First-principles data

am-InGaZnO4, O atom (neighbours Zn at 1.88 Å (which has 3 O), Zn at 1.98 Å (4 O), Zn at 2.05 Å (4 O), Zn at 2.12 Å (4 O); 2.34 Å from the defect) at an O vacancy (charge +2; the missing O was bonded to 2 In and 2 Zn; nearest metals Zn at 2.2 Å, In at 2.3 Å, In at 2.4 Å, Zn at 2.5 Å and Zn at 3.4 Å)
functional: r2SCAN with a full core hole
remark: such values missed their lab check; a learned potential made the glass
shift of the onset of the O K-edge absorption (relative to the same atom without the defect): -0.10 eV
shift of the centroid of the O K-edge absorption (relative to the same atom without the defect): -0.40 eV

methylated amorphous SiO2 (a model of SiOCH), with 2.8 Si-CH3 and 1.4 OH per nm², reaction O-H* + Ru(tmm)(CO)3 → O-Ru(CO)3(tmm·H)* (Ru(tmm)(CO)3 = tricarbonyl(trimethylenemethane)ruthenium) at a full inhibitor layer of acetic acid (bound by AcOH + OH* → C2H3O2* + H2O; 0.7 per nm²), 1.45 nm² cell
functional: r2SCAN+rVV10
remark: not checked against measurements; one patch of a glass that a learned potential made; the slab may have a lower form
transition-state energy (relative to the separated reactants): 2.04 eV
activation barrier (from the adsorbed state): 2.56 eV
shift of the transition-state energy by the inhibitor (inhibited less uninhibited surface, each at its best site): 1.59 eV
reaction energy (from the separated reactants to the adsorbed products): 1.09 eV

bare Ru(0001) surface, surface Ru atom (bonded to 9 Ru, and to Cl of the adsorbate; level with the adsorbate-free surface's top heavy atom; one of 5 alike) beside the adsorbed product of the step TaCl5 → TaCl4* + Cl*, surface coverage 0.99 nm⁻²
functional: RPBE ΔSCF on r2SCAN+rVV10 geometries
remark: its lab check passed, but had no case like this; the product may have lower forms
core-level Ru 3d5/2 binding energy (from the Fermi level, calibrated to one measured line): 279.75 eV
core-level Ru 3d5/2 binding-energy shift (relative to the substrate's own line): -0.25 eV